crystal & symmetry & theory & calculated energy band gap [eV] \\
\hline
MnVO4 & Cmcm & r2SCAN+U & 1.18 \\